DFT results

hydroxylated (001) surface of anatase TiO2 with 4.7 terminal OH groups per nm², F atom (bonded to 2 Ti of the surface) of reacted HF (split into F (on Ti) and H (on O)), adsorption density 0.78 nm⁻² / PBEsol ΔSCF on r2SCAN+rVV10 geometries (remark: its lab check passed, but had no case like this; the real surface's full reconstruction is left out; other products may be lower) / F 1s core-level binding energy (CLBE, from the surface's pre-adsorption vacuum level, aligned to one measured peak): 689.12 eV
Si0.5Ge0.5(100) with every Si–Ge dimer saturated by OH (on Si) and H (on Ge), adjacent dimers in a row oppositely oriented, F atom (bonded to Si of the surface; F-surface Si 1.63 Å) of reacted SF6 (split into F4S (with no bond to the surface) and 2 × F (on Si)), adsorption density 0.82 nm⁻² / PBEsol ΔSCF on r2SCAN+rVV10 geometries (remark: its lab check passed, but had no case like this; one random arrangement of the alloy; other products may be lower) / F 1s core-level binding energy (CLBE, from the surface's pre-adsorption vacuum level, aligned to one measured peak): 690.13 eV
TiN(111), with a full layer of NH in the places of the next N, F atom (bonded to Ti of the surface; one of 2 alike) of reacted XeF2 (split into Xe (with no bond to the surface) and 2 × F (on Ti)), coverage 1.08 per nm² / r2SCAN ΔSCF on r2SCAN+rVV10 geometries (remark: its lab check passed, but had no case like this; an idealized termination; other products may be lower) / BE(F 1s) relative to the Fermi edge with single-line experimental calibration: 683.93 eV
Si-face 4H-SiC(0001) with 1 ML of H in on-top sites, F atom (bonded to Si of the surface; accepting an H bond from F) of reacted F2 (split into F (on Si) and HF (with H from the slab, with no bond to the surface)), adsorption density 1.02 nm⁻² / PBEsol ΔSCF on r2SCAN+rVV10 geometries (remark: other products may be lower) / F 1s core-level binding energy (CLBE, from the surface's pre-adsorption vacuum level, aligned to one measured peak): 691.33 eV
clean (111) surface of palladium, F atom (bonded to 3 Pd of the surface; one of 2 alike) of reacted XeF2 (split into Xe (on Pd) and 2 × F (on Pd)), adsorption density 0.95 nm⁻² / PBEsol ΔSCF on r2SCAN+rVV10 geometries (remark: its lab check passed, but had no case like this; other products may be lower) / BE(F 1s) relative to the Fermi edge with single-line experimental calibration: 682.17 eV
hydroxylated (001) face of monoclinic-phase HfO2 bearing 7.6 bridging OH groups per square nanometer, F atom (bonded to H, and to Hf of the surface; donating an H bond to O) of intact adsorbed HF, adsorption density 0.95 nm⁻² / PBEsol ΔSCF on r2SCAN+rVV10 geometries (remark: its lab check passed, but had no case like this; at best metastable, as a reacted form is lower) / F 1s core-level binding energy (CLBE, from the surface's pre-adsorption vacuum level, aligned to one measured peak): 691.19 eV
clean (110) surface of tungsten, F atom (bonded to 3 W of the surface; one of 2 alike) of reacted SF4 (split into S (on W) and 4 × F (on W)), adsorption density 0.88 nm⁻² / r2SCAN ΔSCF on r2SCAN+rVV10 geometries (remark: its lab check passed, but had no case like this; other products may be lower) / BE(F 1s) relative to the Fermi edge with single-line experimental calibration: 684.94 eV
all-amorphous HfO2-on-InGaZnO4 stack, added F atom (bonded to 2 Hf at 2.04 to 2.11 Å with an angle of 131°; 2.4 Å into the amorphous HfO2 from the interface) at an O vacancy with added 2 F (charge 0; 0.8 Å into the amorphous HfO2 from the interface) in a stack / PBEsol ΔSCF on HSE06 geometries (remark: atoms' shifts narrowly missed their lab check; one small model of the interface; includes a wider rearrangement of the stack; atoms move off their sites) / core-level F 1s binding energy (on a scale that puts the mean O 1s line of the amorphous HfO2 at 531 eV, calibrated to one measured line of each element): 685.70 eV
fluorine-passivated Si(100)-2×1 surface with a single F on every dimer atom, surface F atom (bonded to Ti of the adsorbate; 0.4 Å above the adsorbate-free surface's top heavy atom) beside reacted Ti(NMe2)4 (split into C6H18FN3Ti (with F from the slab, with no bond to the surface) and C2H6N (on Si)), adsorption density 0.85 nm⁻² / PBEsol ΔSCF on r2SCAN+rVV10 geometries (remark: its lab check passed, but had no case like this; other products may be lower) / F 1s core-level binding energy (CLBE, from the surface's pre-adsorption vacuum level, aligned to one measured peak): 689.92 eV
AlN (0001) face with adsorbed fluorine (F/top-layer Al atomic ratio = 0.75), surface F atom (bonded to 2 Al; 0.5 Å below the adsorbate-free surface's top heavy atom) beside reacted CF2 (split into C (on Al and N) and 2 × F (on Al)), adsorption density 1.00 nm⁻² / HSE06 ΔSCF on r2SCAN+rVV10 geometries (remark: its lab check passed, but had no case like this; the slab has an unscreened polarization field; the slab's own field lowers the top's lines by roughly 0.55 eV against the substrate's; other products may be lower) / F 1s core-level binding energy (CLBE, from the surface's pre-adsorption vacuum level, aligned to one measured peak): 692.14 eV
bare (111) slab of bixbyite-phase In2O3, F atom (bonded to In of the surface) of reacted ClF3 (split into ClF2 (on In and O) and F (on In)), adsorption density 0.56 nm⁻² / PBEsol ΔSCF on r2SCAN+rVV10 geometries (remark: its lab check passed, but had no case like this; other products may be lower) / F 1s core-level binding energy (CLBE, from the surface's pre-adsorption vacuum level, aligned to one measured peak): 688.98 eV
clean GaN(10-10), F atom (in C5HF6O2; bonded to C, and to Ga of the surface) of reacted hexafluoroacetylacetone (enol) (split into C5HF6O2 (on Ga and N) and H (on N)), adsorption density 1.01 nm⁻² / HSE06 ΔSCF on r2SCAN+rVV10 geometries (remark: its lab check passed, but had no case like this; other products may be lower) / F 1s core-level binding energy (CLBE, from the surface's pre-adsorption vacuum level, aligned to one measured peak): 692.56 eV